Tl2Ag2SnTe4 (space group P2/c) by r2SCAN+rVV10 → shear modulus μ 8.5 GPa, E 23.1 GPa
Al2SiO5 (space group C2/c) by r²SCAN → shear modulus μ 156 GPa, E 390 GPa [observed: Al2SiO5 (sillimanite, Pnma): shear modulus 92.9 GPa, Young's modulus 235.9 GPa]
sodium aluminum silicide (NaAlSi) (space group P4/nmm) by r²SCAN → shear modulus μ 28 GPa, E 69 GPa
beryllium aluminum boride (Be₂AlB₂) (space group I4/mmm) by r²SCAN → shear modulus μ 162 GPa, E 365 GPa
lithium calcium fluoride (Li₂CaF₄) (space group Cmcm) by r²SCAN → shear modulus μ 32 GPa, E 84 GPa
Li-Ni-Ga compound LiNi₂Ga (space group Fm-3m) by r²SCAN → shear modulus μ 57 GPa, E 150 GPa
Pd2ZrIn (space group Fm-3m) by r²SCAN → shear modulus μ 36 GPa, E 99 GPa
copper technetium fluoride (CuTcF₆) (space group P-1) by r²SCAN → shear modulus μ 23 GPa, E 57 GPa